First-principles data

- La2S2Se [Pnma]: r2SCAN meta-GGA density 5.32 g/cm³, energy above competing phases -5 meV/atom
- Mn2Co4GaSb [P4/mmm]: r2SCAN meta-GGA volume 12.3 Å³ per atom